| Compound | Symmetry | Case | Theory | Remark | Result |
|---|---|---|---|---|---|
| hydroxylated bixbyite In2O3(111), with 3.4 bridging OH per nm² | - | surface In atom (bonded to 5 O; 1.3 Å below the surface's top heavy atom; one of 3 alike) | r2SCAN+rVV10 | - | shortest bond length In-O 2.11 Å; longest bond length In-O 2.33 Å |
| β-gallia | - | K atom occupying a Ga lattice site, in its lowest form at each charge | r2SCAN | not checked against measurements | relaxation volume (charge -2, Fermi level at the valence band top) 18.3 Å³; relaxation volume (charge -2, Fermi level at the conduction band bottom) 3.8 Å³; slope of the formation energy with tensile biaxial strain in the (001) plane (charge -2, Fermi level at the valence band top) -329 meV/%; slope of the formation energy with tensile strain under uniaxial stress along [100] (charge -2, Fermi level at the valence band top) -64 meV/% |
| SiI$_2$OC(CH$_3$)(CHC(CH$_3$)(O))* → acac* + SiI$_2$* on the Si-terminated PtSi(011) surface (b < a < c) | - | acac: acetylacetonate | optB88-vdW//rev-vdW-DF2 | not checked against measurements | reaction energy (each species adsorbed separately) 0.71 eV |
| wurtzite CoO(0001) with 5.7 bridging OH per nm² (a model of cobalt's native oxide) | - | bis(ethylcyclopentadienyl)ruthenium adsorbed on a full inhibitor layer of acetylacetone (enol) (bound by Hacac + OH* → C5H7O2* + H2O; 2.8 per nm²), less one molecule per cell,, 1.40 nm² cell, gas at 10 Pa | transition-state theory on r2SCAN+rVV10 | not checked against measurements; with estimated vibrations | log10 of the equilibrium fractional coverage by the intact molecule, ignoring reactions (250 °C) -6.7 |
| gaseous SiMeF2 | - | name: difluoro(methyl)silicon | ωB97X-D3(BJ) | - | zero-point energy 1.151 eV; lowest harmonic wavenumber 132 cm-1; highest harmonic wavenumber 3169 cm-1 |
| Lu$_3$Cu$_3$Ga$_8$ | Immm | r2SCAN structure, axes a < b < c | HSE06 | - | product ρλ of resistivity and mean free path (constant mean free path, along a) 24.8 ×10⁻¹⁶ Ω m²; product ρλ of resistivity and mean free path (constant mean free path, along b) 23.1 ×10⁻¹⁶ Ω m²; product ρλ of resistivity and mean free path (constant mean free path, along c) 33.5 ×10⁻¹⁶ Ω m²; product ρλ of resistivity and mean free path (constant mean free path, from the conductivity's mean over directions) 26.4 ×10⁻¹⁶ Ω m² |
| a-MoO$_3$ with 4.1 OH/nm² (Mo native oxide model) | - | MoO2Cl2 adsorbed on a full inhibitor layer of aniline (bound by aniline + OH* → C6H6N* + H2O; 2.7 per nm²), 1.46 nm² cell | r2SCAN+rVV10 | one patch of a glass that a learned potential made | shortest distance from the molecule's Mo to the surface's O 2.25 Å; height of the precursor's Mo above the undisturbed layer's top heavy atom -3.3 Å; net Bader charge of the adsorbed molecule -0.08 e |
| CuAu-I ordered In$_{0.5}$Ga$_{0.5}$As | - | In vacancy, net spin 2 μB at charge -1 and 1 μB at charge -2 | DD-r2SCAN | such values missed their lab check | vertical photoionization energy (electron release from charge -2) 0.27 eV; vertical emission energy if radiative (hole capture at charge -2) 0.38 eV |
| dissociation of FeH(CO) into Fe(CO) and H in the gas phase | - | - | ωB97M-V//ωB97X-D3(BJ) | not checked against measurements; a ground state's spin is unsure | bond dissociation energy at 0 K 3.28 eV |
| amorphous InGaZnO$_4$ quenched at 3 K/ps | - | O atom (bonded to 1 In and 4 Zn; 2.69 Å from the defect) at an O vacancy (charge +2; the missing O was bonded to 1 In, 1 Ga and 1 Zn; nearest metals Ga at 2.2 Å, In at 2.3 Å, Zn at 2.3 Å, Zn at 2.7 Å and Zn at 3.2 Å) | r2SCAN | such values missed their lab check; a learned potential made the glass; the sign means little, as η is near 1 | quadrupole coupling C_Q of ¹⁷O -2.85 MHz; field-gradient asymmetry η 0.93 |
| CH$_3$CH$_2$CH$_2$CH$_3$(a) → CH$_3$CH$_2$CH$_2$CH$_2$(a) + H(a) on the W(110) facet | - | - | rev-vdW-DF2 | not checked against measurements | reaction energy (each species adsorbed separately) -0.80 eV |
| hydroxylated monoclinic ZrO$_2$ (-111) surface with a bridging OH density of 4.5 nm⁻² | - | MoO2Cl2 adsorbed on a full inhibitor layer of butylphosphonic acid (bound by BuPO3H2 + OH* → PC4H10O3* + H2O; 4.5 per nm²), 1.33 nm² cell, gas at 10 Pa | transition-state theory on HSE06-D3(BJ)//r2SCAN+rVV10 | not checked against measurements; the reference layer relaxed to a lower form; with estimated vibrations | log10 of the equilibrium fractional coverage by the intact molecule, ignoring reactions (400 °C) -8.8 |